Calculated properties

Q: What does r2SCAN on HSE06 geometries give for the As-vacancy pair (As_Ga–V_Ga) in gallium arsenide (GaAs) (charge 0, spin 1/2, about C1 symmetry, nucleus: As with 4 Ga at 2.45 to 2.48 Å, 4.05 Å from the atom with the most spin) (remark: probably depends on the cell's size; the isotropic part lacks core polarization; in a test radical the isotropic part was over 25% off the all-electron value)?
A: The isotropic ⁷⁵As hyperfine coupling a is 25.9 MHz and the axial ⁷⁵As hyperfine coupling b (A∥ = a + 2b) is 19.6 MHz.